DFT results

crystal	symmetry	case	theory	remark	surface energy σ [J/m²]
Li2CaMo6Se8	P1	(010) surface	r2SCAN	-	0.37
tetragonal O5V2(001)	P4mm, #99	-	r2SCAN	may be polar	0.16
cubic MoN4Ti3(310)	Pm-3m, #221	-	r2SCAN	-	1.70
rhombohedral CaO3Zr(0001)	R-3, #148	-	r2SCAN	-	0.99
Lu2Mg3Pb3	P63/mcm	(11-22) surface	r2SCAN	perhaps lowered by a distortion	0.71
rhombohedral Nb2O15Sr4Ti3(01-12)	R-3m, #166	-	r2SCAN	may be polar	1.56
orthorhombic Ce4N7Ni3(112)	Immm, #71	spin-unpolarized	r2SCAN+rVV10	-	1.76
orthorhombic La2NNi(130)	Cmcm, #63	spin-unpolarized	r2SCAN	-	1.00
monoclinic Cu2NiSi(201)	P21/m, #11	spin-unpolarized	r2SCAN	-	1.42
monoclinic O7PbSm2Zr(101)	P2/c, #13	-	r2SCAN	may be polar	1.16
ZnH(OH)	P3m1	(11-21) surface	r2SCAN	-	0.35
monoclinic LaNaO6Ti2(011)	C2/m, #12	-	r2SCAN	-	1.16
trigonal B8Ba24IrO24P7(01-12)	P-3m1, #164	-	r2SCAN	-	0.70
orthorhombic AuRbSe(010)	Cmcm, #63	-	r2SCAN+rVV10	-	0.34
ThCoGe2	Cmcm	(131) surface, no spin	r2SCAN	-	1.26
orthorhombic AsGdO3(010)	Pnma, #62	-	r2SCAN	-	0.61